First-principles data

## second intermediate in the cleavage of the Mo–O bond of the MoO₃ cluster model MoO₂(OH)-OMoO₂OH by H₂PO₄⁻ in aqueous solution, 3 further explicit waters, etchant at 1 mol/L, a path on which the metal first binds the new group; at this point: with the bond whole and a new group other than water on the metal
ωB97M-V/SMD//B3LYP-D4 results
Wiberg bond order (WBO) of the molybdenum–oxygen bond to the leaving group: 0.20
net atomic charge of the molybdenum centre from intrinsic atomic orbitals: 1.88 e
IAO charge on the leaving O: -0.83 e